First-principles data

crystal & space group & theory & ΔH$_{f}$ [eV/atom] \\
\hline
Mg$_{5}$Cu$_{3}$Sb$_{5}$ & Imm2 & r²SCAN & -0.34 \\
FeCoAlSi & F$\bar{4}$3m & r²SCAN & -0.40 \\
Cs$_{3}$W$_{2}$Co$_{4}$As$_{6}$ & I4/mmm & r²SCAN & -0.33 \\
Nd$_{2}$Re$_{3}$Si$_{5}$ & P4/mnc & r²SCAN & -0.59 \\